Ni_3/TiO2(110) (rutile, clean surface), unreacted with the surface | PBEsol (remark: the same calculation in r2SCAN+rVV10 missed its lab check; depends on the slab's thickness) | relative energy of the upright or heaped isomer with respect to the flat-lying isomer: 0.01 eV
rock-salt MgO, Sn_{Mg}, charge +1, spin 1/2, about Oh symmetry, nucleus: Sn with 6 O at 2.18 Å, part of the defect and with the most spin | DD-PBE0 on HSE06 geometries (remark: this charge is never the stable one) | net spin within the atom's Voronoi cell: 0.340 electrons
hydroxylated α-Al2O3(0001), with 15.3 bridging OH per nm², ordered monolayer of the silanetriol C6H3F5O3Si (O-H* + R-Si(OH)3 → O-Si(OH)2R* + H2O, R = pentafluorophenyl) | BEEF-vdW on rev-vdW-DF2 geometries (remark: this kind of calculation missed its lab check; the silanes aren't cross-linked) | packing density with the lower energy per molecule (2.56 vs. 3.41): 2.56 molecules/nm²
180° domain boundary on (11-20) in wurtzite Al0.667Mg0.167Hf0.167N, the armchair inversion boundary, one random arrangement of 240 sites | r2SCAN+rVV10 | mean Al bond length in the bulk-like region of a domain: 1.909 Å | mean Mg bond length in the bulk-like region of a domain: 2.060 Å | mean Hf bond length in the bulk-like region of a domain: 2.042 Å | lav(Al), domain wall: 1.904 Å | lav(Mg), domain wall: 2.055 Å | lav(Hf), domain wall: 2.046 Å